DFT-r2SCAN predicts that Al at the Σ13 (431)[-111] symmetric tilt grain boundary in bcc Mo (substituting for Mo 1.7 Å from the boundary plane, one solute atom per 1.01 nm²) (remark: this method missed its lab check) has a ΔE<sub>seg</sub> (bulk Mo substitutional reference, negative = exothermic segregation) of 0.07 eV.